First-principles data

[HSE] CaNbOsGa (F-43m): density = 9.691 g/cm³, mean distance to the nearest neighbour = 2.796 Å, lattice constant a = 6.458 Å, mean distance from the Ca site to its 8 nearest neighbours = 2.796 Å